First-principles data

vacancy on an O site with N incorporated, near the interface of Al₂O₃ on In₀.₅Ga₀.₅As(001) with As termination, 1.0 Å into the amorphous Al2O3 from interface 1, the upper As-terminated (001) face of In0.5Ga0.5As against Al2O3; HISS (remark: one site in one model; a metastable level in HSE06; the same calculation in HSE06 missed its lab check); (+1/0) charge transition level above the VBM of In₀.₅Ga₀.₅As 0.12 eV